When NaSrAs (P-62m) is calculated with r2SCAN+rVV10, the mass per unit volume is 3.85 g/cm^3, the formation energy ΔE$_{cp}$ relative to the most competing phases is -78 meV atom⁻¹ and the cohesive energy of the solid is 3.12 eV atom⁻¹.